First-principles data

When an Ir_Si center in 4H-SiC (4H polytype, charge -1, spin 1, on the hexagonal site of Si, about Cs symmetry, nucleus: Si with 4 C at 1.85 to 1.90 Å, 3.11 Å from the atom with the most spin, mean of 2 alike) is calculated with HSE06 (remark: the ground state is unsure; the isotropic part lacks core polarization), the ²⁹Si Fermi contact term is -14.0 MHz and the axial component b of the ²⁹Si hyperfine tensor (A∥ = a + 2b) is -0.70 MHz.
When the P_Ge-Sb_Si complex in zinc-blende Si0.5Ge0.5 (an ordered alloy, charge +1, spin 1/2, about C3v symmetry, nucleus: Si with 4 Ge at 2.38 to 2.40 Å, 6.44 Å from the atom with the most spin, mean of 3 alike) is calculated with DD-PBE0 on HSE06 geometries (remark: rough, as it's sensitive to the k-mesh; the isotropic part lacks core polarization), the ²⁹Si Fermi contact term is -15.4 MHz and the axial component b of the ²⁹Si hyperfine tensor (A∥ = a + 2b) is -1.10 MHz.
We ran HSE06 on Re on Si's site in β-Si3N4 [P63/m] (charge +1, spin 1, about Cs symmetry, nucleus: Si with 4 N at 1.71 to 1.74 Å, 3.01 Å from the atom with the most spin, mean of 2 alike) (remark: the isotropic part lacks core polarization) and found that its ²⁹Si Fermi contact term is -10.2 MHz and its axial component b of the ²⁹Si hyperfine tensor (A∥ = a + 2b) is -1.19 MHz.
We ran DD-PBE0 on HSE06 geometries on a Cd_Si center in α-quartz SiO2 (charge -1, spin 1/2, about C1 symmetry, nucleus: Si with 4 O at 1.60 to 1.62 Å, 3.51 Å from the atom with the most spin) (remark: the isotropic part lacks core polarization) and found that its ²⁹Si Fermi contact term is 1.75 MHz and its axial component b of the ²⁹Si hyperfine tensor (A∥ = a + 2b) is -0.39 MHz.
We ran HSE06 on the In_Si-Cr_i complex in diamond cubic Si (charge +1, spin 2, about Cs symmetry, nucleus: Si with 3 Si at 2.34 to 2.36 Å, 1 In at 2.67 Å and 1 Cr at 2.71 Å, 2.71 Å from the atom with the most spin, mean of 2 alike) (remark: the isotropic part lacks core polarization) and found that its ²⁹Si Fermi contact term is 9.89 MHz and its axial component b of the ²⁹Si hyperfine tensor (A∥ = a + 2b) is 2.96 MHz.
We ran r²SCAN on HSE06 geometries on O on P's site next to Si on Ga's site in zinc-blende GaP [F-43m] (charge +1, spin 1/2, about Cs symmetry, nucleus: Si with 1 O at 1.64 Å and 3 P at 2.27 to 2.34 Å, part of the defect, 3.9 Å from the atom with the most spin) (remark: this charge is never the stable one; the isotropic part lacks core polarization) and found that its ²⁹Si Fermi contact term is -13.5 MHz and its axial component b of the ²⁹Si hyperfine tensor (A∥ = a + 2b) is -2.42 MHz.
When the Si_B-V_N complex in h-BN [P6_3/mmc, hexagonal] (at the measured lattice, charge -1, spin 1/2, about C2 symmetry, nucleus: Si with 2 N at 1.85 to 1.86 Å and 2 B at 1.96 to 1.97 Å, part of the defect and with the most spin) is calculated with r²SCAN on HSE06 geometries (remark: the isotropic part lacks core polarization), the ²⁹Si Fermi contact term is -50.3 MHz and the axial component b of the ²⁹Si hyperfine tensor (A∥ = a + 2b) is -46.6 MHz.